Crystal, Space group, System, Method, Remark, Result
"AlN(10-10), with one F on each top Al and one H on each top N", -, "Cl atom (bonded to Hf; one of 4 alike) of intact adsorbed HfCl4, adsorbate coverage of 1.08 per nm²", r²SCAN+rVV10, -, "interatomic distance between bonded Cl and Hf atoms 2.30 Å; height along the surface normal, measured from the adsorbate-free slab's topmost heavy atom 3.3 Å"
amorphous In-Ga-Zn oxide (In:Ga:Zn = 2:2:1), -, "In atom (bonded to 6 O; to 5 O without the defect; 2.92 Å from the defect) at interstitial H (charge -1; as a hydroxyl; nearest metals Ga at 2.7 Å, Zn at 2.7 Å, In at 2.9 Å, In at 2.9 Å and In at 3.1 Å)", LAK on r²SCAN geometries, "such values missed their lab check, which had only other elements; a learned potential made the glass; metals trap two of the electrons, and in HSE06 such forms are almost never as stable as charge +1", nuclear quadrupole interaction constant C_Q(¹¹⁵In) -231 MHz
amorphous In-Zn oxide (In:Zn = 1:5), -, "Zn atom (bonded to 4 O; 3.90 Å from the defect) (the higher in coupling of 2 such) at interstitial H (charge -1; as H on metal; nearest metals Zn at 1.6 Å, Zn at 1.7 Å, Zn at 2.4 Å, Zn at 2.6 Å and Zn at 3.1 Å)", HSE06 on r²SCAN geometries, such values missed their lab check; a learned potential made the glass; usually not the lowest form at this charge, ⁶⁷Zn quadrupolar coupling constant C_Q -17.3 MHz
amorphous In-Ga mixed oxide with a molar In-to-Ga ratio of 2:1, -, "Ga atom (bonded to 5 O; to 4 O without the defect; 2.52 Å from the defect) at interstitial H (charge +1; as a hydroxyl; nearest metals Ga at 2.3 Å, Ga at 2.5 Å, In at 2.7 Å, In at 3.1 Å and In at 3.3 Å)", HSE06 on r²SCAN geometries, "such values missed their lab check; a learned potential made the glass; includes a lasting rearrangement of the glass; the sign means little, as η is near 1", nuclear quadrupole coupling constant C_Q of ⁷¹Ga 10.7 MHz
amorphous indium gallium zinc oxide with an atomic ratio of In:Ga:Zn = 2:1:2, -, "Zn atom (bonded to 4 O; to 5 O without the defect; 3.85 Å from the defect) at an O vacancy holding one H (charge -1; as H on metal; the missing O was bonded to 2 In and 2 Zn; nearest metals In at 2.2 Å, In at 2.2 Å, Zn at 2.5 Å, Zn at 2.9 Å and Zn at 3.0 Å)", r2SCAN, "such values missed their lab check; a learned potential made the glass; it may ionize in a larger cell; metals trap two of the electrons, and in HSE06 such forms are almost never as stable as charge +1; includes a lasting rearrangement of the glass", ⁶⁷Zn quadrupolar coupling constant C_Q 32.9 MHz; ηQ 0.69
amorphous indium gallium zinc oxide with an atomic ratio of In:Ga:Zn = 1:3:2, -, "O atom (bonded to 1 Ga and 2 Zn; 2.00 Å from the defect) at interstitial H (charge +1; as a hydroxyl; nearest metals Ga at 2.5 Å, In at 2.6 Å, Zn at 2.7 Å, Ga at 2.9 Å and Ga at 3.3 Å)", r2SCAN, "not checked against measurements; a learned potential made the glass; without the cell's charged background, about 0.2 eV higher per unit of positive charge; with the core hole its sign may differ", initial-state O 1s core-level shift (CLS) from the mean O binding energy in the defect-free film -0.41 eV; defect-induced initial-state shift in the O 1s binding energy of the same atom 0.30 eV
single gas-phase pair of neutral Ti and Ga atoms, -, "ΔE = E_pair − ΣE_atom, lowest electronic state identified", scalar-relativistic CCSD(T), not checked against measurements, energy relative to the separated atoms at R = 0.6 Å 632.4 eV; energy relative to the separated atoms at R = 0.7 Å 369.5 eV; energy relative to the separated atoms at R = 0.8 Å 231.0 eV; energy relative to the separated atoms at R = 0.9 Å 149.2 eV; energy relative to the separated atoms at R = 1 Å 96.78 eV; energy relative to the separated atoms at R = 1.1 Å 62.86 eV
ML SnS (SnS structure), -, "biaxial strain of +2%, optimized from a polar starting geometry", LDA, not checked against measurements, "armchair 2D stress σac (positive = tensile) 0.87 N/m; stress along the zig-zag direction (2D, positive for tension) 1.22 N/m"
"Si(100)(2×1)-F, one F atop each dimer atom", -, "etch step (*Ge)(*Si)SiF2 + F2(g) → (*Si)SiF3 + *GeF (F2 breaking the Si-Ge back bond; once the site has reacted with 1 F2; Ge in place of one of the site's Si neighbours), A = 1.18 nm² per surface cell", rev-vdW-DF2//r²SCAN+rVV10, "not checked against measurements; a ligand bridges two atoms, which the equation doesn't show", E(product) − E(separated reactants) -6.56 eV
gas-phase ion-pair formation e⁻ + AlMe(NH2) → AlMe⁺ + NH2⁻ + e⁻, -, -, ωB97M-V//ωB97X-D3(BJ), not checked against measurements, reaction threshold energy from thermochemistry at 0 K 9.91 eV
m-HfO2, -, "H–N defect pair (H_i–N_i), charge -1, spin 1/2, about C1 symmetry, nucleus: O with 4 Hf at 2.10 to 2.28 Å and 1 H at 2.20 Å, 2.58 Å from the atom with the most spin", DD-PBE0 on HSE06 geometries, this charge is never the stable one, isotropic ¹⁷O hyperfine constant A_iso -9.74 MHz; anisotropic ¹⁷O hyperfine coupling constant b (A∥ = a + 2b) -2.84 MHz; nuclear quadrupole coupling constant of ¹⁷O -1.05 MHz; spin-up minus spin-down electron count in the atom's Voronoi cell 0.017 electrons
β-Si3N4, -, "native Si interstitial (Si_i), N↑ − N↓ equivalent to 0 μB at q = -2 and 1 μB at q = -3", HSE06, "such barriers missed their lab check, and real ones can be far lower", "Marcus barrier for electron capture in charge state -2 0.09 eV; Marcus hole-capture barrier, q = -3 1.73 eV"
amorphous hydrogenated silicon carbonitride (a-SiCN:H) containing 21 at.% hydrogen (Si46N32C26H28 model), -, "one CO molecule, static geometry at the minimum-energy site of one simulation cell, centre 2.3 Å from the closest atom of the guest-free glass, closest contact O···H = 2.40 Å", r²SCAN+rVV10, "the glass is a bond-switching model; bonds of the glass change; for the intact gas, which may also react with the glass; counted from a lower form of the glass", net molecular charge (Bader) -0.04 e; intramolecular bond length 1.140 Å; largest shift in position of a host atom 0.58 Å; strain energy E_strain of the host glass 0.01 eV
individual Li atom on substrate-free graphene with an isolated C monovacancy, -, -, HSE06+rVV10 on r²SCAN+rVV10 geometries, not checked against measurements, trans-sheet penetration energy barrier measured from the as-landed position 2.92 eV
ZrHfO4, "Pc, No. 7", "C in an interstitial position (C_i), chemically ordered alloy, most stable configuration on the diffusion path", r2SCAN, a rival form or path lies close; not checked against measurements, "lowest principal elastic dipole moment at charge -2 and EF = Ev (positive sign: defect expands the lattice) 6.4 eV; intermediate principal value of the force dipole tensor (elastic dipole, positive for dilation of the crystal) in the -2 charge state, EF at the valence band top 19.2 eV; elastic dipole tensor, max. principal value (q = -2, EF at VBM, > 0 for expansion) 22.0 eV"
AlNi, "Pm-3m, No. 221", "Ti_Al–Ti_Al defect pair, CsCl structure, 108-atom host supercell, relaxed distance 2.95 Å, ideal site distance 2.86 Å, 4 common host neighbors", r2SCAN, not checked against measurements, binding energy (positive for attraction) -0.201 eV